DFT results

ScHgCsSe<sub>3</sub> [Cmcm] was studied in r2SCAN+rVV10, where its formation energy equals -1.3 eV atom⁻¹.

Ba<sub>4</sub>ZnP<sub>3</sub>O<sub>12</sub> [P-3m1] was studied in r2SCAN, where its formation energy equals -2.9 eV atom⁻¹.

Within r2SCAN+rVV10, TlNaI [P4/nmm] is found to have a formation energy of -0.8 eV atom⁻¹.

PbMoO4 [I41/amd] was studied in r2SCAN, where its formation energy equals -1.9 eV atom⁻¹. Experimentally, PbMoO4 (tetragonal, I41/a) has a formation enthalpy of -1049 kJ/mol.

MoTeO<sub>5</sub> [P2<sub>1</sub>] (spin-restricted) was studied in r2SCAN+rVV10, where its formation energy equals -1.7 eV atom⁻¹.

Cd<sub>2</sub>OF<sub>2</sub> [C2/c] was studied in rev-vdW-DF2, where its formation energy equals -1.8 eV atom⁻¹.

TiNiSi-type AlPdY was studied in r2SCAN, where its formation energy equals -0.9 eV atom⁻¹.

Within r2SCAN, Pd<sub>7</sub>Ca<sub>3</sub>B<sub>2</sub> [R-3m] is found to have a formation energy of -0.7 eV atom⁻¹.

Bi<sub>2</sub>PbAgRb<sub>4</sub> [Pma2] was studied in PBEsol, where its formation energy equals -0.3 eV atom⁻¹.

Within r2SCAN, PdZr<sub>2</sub>H<sub>2</sub> [I4/mmm] is found to have a formation energy of -0.6 eV atom⁻¹.

Ag4TeS7 [R3] was studied in PBEsol, where its formation energy equals 0.0 eV atom⁻¹.

Within r2SCAN+rVV10, NiNaKP [P2<sub>1</sub>/m] is found to have a formation energy of -0.4 eV atom⁻¹.

CaBi2Br2 [R-3m] was studied in r2SCAN+rVV10, where its formation energy equals -1.3 eV atom⁻¹.

AsP<sub>7</sub> [Cm] was studied in rev-vdW-DF2, where its formation energy equals 0.0 eV atom⁻¹.

Within r2SCAN, Rh<sub>4</sub>InLiO<sub>8</sub> [F-43m] is found to have a formation energy of -1.2 eV atom⁻¹.

Ge<sub>9</sub>N<sub>8</sub>Se<sub>2</sub>S<sub>4</sub> [Pma2] was studied in r2SCAN, where its formation energy equals -0.2 eV atom⁻¹.

Within r2SCAN, CdY<sub>2</sub>Ge<sub>2</sub> [P4/mbm] is found to have a formation energy of -0.8 eV atom⁻¹.

Li2As [Pnma] was studied in r2SCAN, where its formation energy equals -0.7 eV atom⁻¹.

Ca<sub>2</sub>GeN<sub>2</sub> [P4<sub>2</sub>/mbc] was studied in r2SCAN, where its formation energy equals -1.0 eV atom⁻¹.

Pb<sub>7</sub>O<sub>7</sub>BBr<sub>3</sub> [C2/c] was studied in r2SCAN, where its formation energy equals -1.5 eV atom⁻¹.

Sr<sub>3</sub>KSbTe<sub>5</sub> [R3m] (spin-restricted) was studied in r2SCAN+rVV10, where its formation energy equals -1.3 eV atom⁻¹.

BaTl5 [P6/mmm] was studied in PBEsol, where its formation energy equals -0.2 eV atom⁻¹.

Within PBE, Y<sub>3</sub>CH<sub>2</sub>Cl<sub>2</sub> [P3m1] is found to have a formation energy of -1.2 eV atom⁻¹.

MoYB<sub>2</sub> [Pnma] was studied in r2SCAN, where its formation energy equals -0.5 eV atom⁻¹.

AlPdLiSi [F-43m] was studied in PBE, where its formation energy equals -0.4 eV atom⁻¹.

Within r2SCAN, Ga<sub>8</sub>Pd<sub>2</sub>Ru<sub>6</sub>La [I4/mmm] is found to have a formation energy of -0.5 eV atom⁻¹.

HfO2 [P42/nmc] was studied in r2SCAN, where its formation energy equals -3.8 eV atom⁻¹. As measured, HfO2 (phase not stated) has a formation enthalpy of -266 kcal/mol (298 K).

α-germanium monosulfide was studied in r2SCAN+rVV10, where its formation energy equals -0.3 eV atom⁻¹. In experiments on it, the formation enthalpy is -0.358 eV/atom (orthorhombic).

PdTl<sub>2</sub>Se<sub>2</sub> [Pbam] was studied in r2SCAN+rVV10, where its formation energy equals -0.4 eV atom⁻¹.

K2Lu3Zn6Ge4 [P3m1] was studied in r2SCAN, where its formation energy equals -0.4 eV atom⁻¹.

Within r2SCAN+rVV10, thiophosphoryl fluoride [P-3m1] is found to have a formation energy of -2.1 eV atom⁻¹.

PtThGe [P-6m2] was studied in PBEsol, where its formation energy equals -1.1 eV atom⁻¹.